Simulation summary

## V3HfO9 in Cc, no. 9
r²SCAN+U results
rigidity modulus: 25 GPa
modulus of elasticity in tension: 62 GPa

## Y2BaTe4 in Pnma, no. 62
r²SCAN results
rigidity modulus: 22 GPa
modulus of elasticity in tension: 56 GPa

## Ag3Rb3P2 in R-3m, no. 166
HSE results
calculated minimum vertical gap between the valence and conduction bands: 2.09 eV

## Ca4YO(BO3)3 in Cm
HSE results
lattice contribution to the a-axis thermal conductivity at room temperature (HSE06 + BTE): 1.66 W/m-K
HSE06 phonon thermal conductivity in the b direction at room temperature from Boltzmann transport theory: 1.61 W/m-K
lattice thermal conductivity along the c axis at room temperature (BTE, HSE06): 2.13 W/m-K
mean free path above which phonons carry half of the heat at room temperature (Boltzmann transport, HSE06): 4.3 nm
mean lattice contribution to the thermal conductivity at room temperature with all elements monoisotopic (Boltzmann equation, HSE06): 1.84 W/m-K
proportion of heat-carrying phonon scattering due to 4-phonon interactions at room temperature (Peierls-Boltzmann equation, HSE06 hybrid functional): 28.1 %
experimental value: thermal conductivity = 2.6 W/(m K) (single crystal, along X, 293 K, along dielectric axis X)

## Ni5Li2Si in Pbam, no. 55
r²SCAN results
remark: the magnetic order is undecided
magnetic moment per atom: 0.00 μ_B/atom

## HfSiO4 (hafnium silicate) in I41/amd, no. 141
DD-r²SCANH with spin-orbit coupling results
excess of the smallest direct bandgap over the fundamental bandgap at the DD-r2SCANH level: 0.40 eV

## YInO3 in P63cm, temperature: 300, mass of: In, mass: 69.7
Boltzmann equation in r²SCAN, with In's mass set to 69.7 results
share of κ_lat due to interband phonon tunnelling at room temperature (r2SCAN, Boltzmann equation, mass substitution on one element): 5.29 %
4-phonon to total scattering rate ratio τ_4ph⁻¹/τ_tot⁻¹ for heat-carrying modes with one element's mass rescaled (phonon BTE, r2SCAN, 300 K): 2.9 %
phonon MFP at 50% κL accumulation at room temperature from the r2SCAN BTE with the atomic mass of one element modified: 102.5 nm
lattice thermal conductivity along the a axis at room temperature from the Boltzmann transport equation in r2SCAN with the atomic mass of one element changed: 11.99 W/m-K
κl,b (300 K, BTE, r2SCAN, mass substitution on one element): 11.99 W/m-K
phonon thermal conductivity in the c direction at room temperature from the BTE with r2SCAN force constants and one element assigned a different mass: 13.76 W/m-K

## Pd5Se2 in C2/c, no. 15
phonons alone in PBEsol, at 300 K results
electron MFP at room temperature: 2.3 nm